monoclinic HfO2 (P21/c), Ti on Hf's site next to Zr on Hf's site, charge -1, spin 1/2, about C1 symmetry, nucleus: Hf with 7 O at 2.04 to 2.29 Å, 3.22 Å from the atom with the most spin | DD-PBE0 on HSE06 geometries (remark: hardly checked against measurements for such a metal; the isotropic part lacks core polarization) | isotropic component of the ¹⁷⁷Hf hyperfine tensor 3.81 MHz | ¹⁷⁷Hf anisotropic hyperfine parameter b (A∥ = a + 2b) 0.18 MHz